Simulation summary

InGa2AlS6 in Cm | PBE | heat of formation -0.67 eV/atom
MnBr<sub>2</sub> in No. 12, ε<sub>biax</sub> = +0.8% in the (001) plane | rVV10 | volume 27.1 Å³/atom
AuCuSnSb in P3m1, on the lattice of AuCuSnBi | PBE | density of states N(E) averaged over approximately E<sub>F</sub> ± 0.2 eV 0.458 states/eV per atom | ħω_p (directional average) 6.511 eV | intraband plasma frequency ω<sub>p</sub> (E ∥ ab) 6.919 eV | intraband plasma frequency ω<sub>p</sub> (E ∥ c) 5.607 eV | directionally averaged resistivity–mean free path product 11.31 10⁻¹⁶ Ω m² | ab-plane ρ × λ 10.22 10⁻¹⁶ Ω m²
B<sub>6</sub>P<sub>5</sub>N in No. 8, shear strain of +4.5% between the [100] and [010] directions | HSE06@PBE | theoretical bandgap energy 1.73 eV
TbNi4Si in Cmmm | PBE | volume 13.7 Å³/atom
Sn<sub>5</sub>SiC<sub>6</sub> in No. 157 | LDA | volume 14.8 Å³/atom
2H-SiC, ε<sub>biax</sub> = +1.2% in the (10-10) plane | GFN1-xTB (tight binding) | effective mass of electrons 0.56 m0; vs lab value: unstrained SiC (alpha, wurtzite, P63mc): electron mass 0.6 m_e (300 K)
HfPtSe4 in C2/m | r2SCAN (remark: doubtful) | density of states N(E) averaged over approximately E<sub>F</sub> ± 0.2 eV 0.066 states/eV per atom